DFT results

With r²SCAN+U, we obtain for tetragonal NiCs2O2 in I4/mmm an elastic shear modulus of 10 GPa and a tensile modulus of 27 GPa.

Calculations on SrGeSe2 in P21/c (temperature: 300) with r²SCAN+rVV10 yield a lattice thermal conductivity along the c axis at 300 K (BTE, r2SCAN) of 3.01 W m⁻¹ K⁻¹.

Calculations on tetragonal Hf2Ge in I4/mcm with DFT-r2SCAN yield a formation energy of -0.72 eV/atom.

With HSE06 with independent particles, at long wavelengths, we obtain for monoclinic Al2FeLi3O6 in C2/m a static-limit birefringence Δn(0) at the HSE06 independent-particle level of 0.079 and a zero-frequency refractive index n(0) from HSE06 bands in the IPA of 1.80.